Calculated properties

Compound, Symmetry, Functional, Volume [Å³ per atom]
Hg2STe, P3m1, SevenNet-0 (machine-learned potential), 32.0